## HfVSn$_{2}$O$_{8}$ (Immm)
SevenNet-0 (machine-learned potential) results
highest zone-centre vibration of the computed cell: 711.5 cm⁻¹
energy of mixing from VSnO4 and HfSnO4 in the Cmmm structure: 19.69 meV/atom

## AgHgPS$_{4}$ (Pc), Sb incorporated on the S sublattice (site 1 of 4), 1 out of 16
DFT (r2SCAN) results
lattice constant a: 6.338 Å
lattice constant b: 6.661 Å
lattice constant c: 9.834 Å
mean distance from the doped site to its nearest neighbour: 2.532 Å
change in volume per atom: 3.619 %

## rock-salt KBr (Fm-3m)
evGW0@PBEsol results
onset of strong absorption (10 per μm): 7.530 eV
reflectance at 589 nm: 4.677 %
refractive index at 589 nm: 1.552
extinction coefficient at 589 nm: 0.000
refractive index at 193 nm: 1.763
extinction coefficient at 193 nm: 0.000
experiment: refractive index 1.539 (at 1701.2 nm, 295.15 K)

## Ta$_{4}$CoSi(101) surface (P4/mcc), film thickness 3.9 Å
DFT (r2SCAN) results
computed band gap: 0.00 eV

## TiAl3-type VPt$_{3}$, As incorporated on the Pt sublattice (site 2 of 2), 1 out of 24
DFT (r2SCAN) results
substitution energy: 0.76 eV

## Ba3Sc2Bi4 (C2/m)
hybrid DFT (HSE06) results
computed smallest direct gap: 0.985 eV

## Au$_{8}$Ag$_{3}$In$_{2}$ (Cmmm)
hybrid DFT (HSE06) results
remark: doubtful
density of states within about 0.4 eV of the Fermi level: 0.277 states/eV per atom

## Au$_{2}$GeSb(001) surface (Pmmn), film thickness 14.8 Å
DFT (r2SCAN) results
remark: doubtful
density of states within about 0.2 eV of the Fermi level: 0.396 states/eV per atom

## Sc$_{4}$Ni$_{3}$Sn (C2/m)
vdW-DF2 results
computed band gap: 0.00 eV

## ordered Na$_{1.5}$Li$_{0.5}$CaNI (Fmmm), Sr incorporated on the Ca sublattice, 1 out of 6
DFT (r2SCAN) results
computed gap between filled and empty levels: 0.079 eV

## Ca$_{3}$FeO$_{4}$ (Pm$\bar{3}$m)
PET-OMat-S (machine-learned potential) results
volume: 13.3 Å³ per atom

## spinel CdAl$_{2}$O$_{4}$
sX-LDA results
computed band gap: 4.34 eV

## La$_{2}$PtSe (P6$_{3}$/mmc), neutral Se vacancy defect, 32 atoms per supercell
DFT (r2SCAN) results
mean outward shift of the defect site's first shell of neighbours: 0.046 Å
largest shift of a host atom: 0.046 Å

## Ba$_{2}$Sr$_{2}$N$_{2}$FBr (P2/m)
DFT (r2SCAN) results
remark: doubtful: the cell and its end members may not have kept one structure
energy of mixing from Ba4N2FBr and Sr4N2FBr in the R-3m structure: 30.47 meV/atom

## kagome FeGe
DFT (r2SCAN) results
density of states within about 0.4 eV of the Fermi level: 0.541 states/eV per atom
spin polarisation near the Fermi level: -7.35 %
largest spin moment on one atom: 2.401 μB
experiment: ordered moment 1.67 μB (hexagonal, for Fe, 4.2 K)

## La$_{2}$Pd$_{3}$Si$_{3}$ (Pmmn), Ag incorporated on the Pd sublattice (site 1 of 3), 1 out of 12
DFT (r2SCAN) results
substitution energy: 1.28 eV

## ordered Cs$_{0.5}$Rb$_{0.5}$LaO$_{2}$ (P$\bar{6}$m2), Hf incorporated on the La sublattice, 1 out of 8
r2SCAN+D3(BJ) results
remark: doubtful: it includes the strain energy of another functional's geometry
substitution energy: 1.28 eV

## IrAuSn$_{4}$(101) surface (P4/mmm), film thickness 11.3 Å
DFT (r2SCAN) results
density of states within about 0.2 eV of the Fermi level: 0.377 states/eV per atom

## PdCuAl2 (Fm-3m), (110) surface, 8.5 Å film
r2SCAN+SOC results
remark: doubtful
density of states within about 0.2 eV of the Fermi level: 0.379 states/eV per atom

## AgInSn$_{3}$(001) surface (C2/m), film thickness 5.8 Å
DFT-PBEsol results
remark: doubtful
density of states within about 0.2 eV of the Fermi level: 0.420 states/eV per atom

## In$_{2}$SbTe(110) surface (P4/mmm), film thickness 9.1 Å
MS-B86bl results
computed band gap: 0.00 eV

## Ca2Mg6Y (P6/mmm)
DFT-PBEsol results
shear modulus (Hill average): 17.39 GPa
Young's modulus (Hill average): 44.05 GPa
elastic constant C11: 70.61 GPa
elastic constant C12: 21.82 GPa
elastic constant C13: 14.56 GPa
elastic constant C33: 47.13 GPa

## AcOCl (P4/nmm), neutral O vacancy defect, 24 atoms per supercell
DFT-PBEsol results
computed widest gap near the Fermi level: 3.253 eV
computed gap between filled and empty levels: 0.789 eV

## Lu$_{2}$TiO$_{5}$ (Cmcm)
DFT-PBEsol results
computed smallest direct gap: 3.067 eV